Simulation summary

LAK gives ordered Cd0.2Zn0.8S0.4Te0.6 (No. 8) (remark: doubtful: it includes the strain energy of another functional's geometry) a formation energy per atom of -0.75 eV/atom.

MACE-MPA-0 (machine-learned potential) gives In3Al2N2Sb3 (No. 160) a formation energy per atom of 0.09 eV/atom.

MACE-MPA-0 (machine-learned potential) predicts that Sn2CoN2 (No. 139) (remark: doubtful: it relaxed to a cell whose proportions differ from the given one's by over 8%) has a formation energy per atom of 0.41 eV/atom.

optB88-vdW predicts that Mo2VReS8 (Imm2) (remark: doubtful: it includes the strain energy of another functional's geometry) has a formation energy per atom of -1.01 eV/atom.

AM05 gives LiMgPtPb (F-43m) a formation energy per atom of -0.46 eV/atom.

SCAN+rVV10 gives ordered Zr0.5Ti2.5GaO (No. 38) (remark: doubtful: it includes the strain energy of another functional's geometry) a formation energy per atom of -1.52 eV/atom.

PBEsol predicts that FeAu3C6N6 (P-31m) has a formation energy per atom of 0.45 eV/atom.

PBEsol predicts that wurtzite MgS has a formation energy per atom of -1.43 eV/atom. When MgS (niningerite, Fm-3m) is measured, the formation enthalpy is -348 kJ/mol (298.15 K).

PBEsol gives BaSr3Zr4O12 (P-42m) a formation energy per atom of -3.41 eV/atom.

vdW-DF3-opt1 gives Mg6SnSiNF (No. 216) a formation energy per atom of -0.76 eV/atom.

RPA@r2SCAN gives CrBiO3 (No. 221) (remark: not the ground state) a formation energy per atom of -1.62 eV/atom.

r2SCAN+rVV10+SOC predicts that Ba2Ag4InPb3 (No. 115) has a formation energy per atom of -0.34 eV/atom.

HSE06 predicts that Zr2TiTaS8 (No. 164) (remark: doubtful: it includes the strain energy of another functional's geometry) has a formation energy per atom of -1.45 eV/atom.

MACE-MPA-0 (machine-learned potential) gives Mg4PdCu2 (No. 166) a formation energy per atom of -0.25 eV/atom.

SevenNet-0 (machine-learned potential) gives Sr3Pb2O7 (No. 63) a formation energy per atom of -1.93 eV/atom.

r2SCAN+SOC gives Cu5Hg2Al (I4/mmm) a formation energy per atom of 0.00 eV/atom.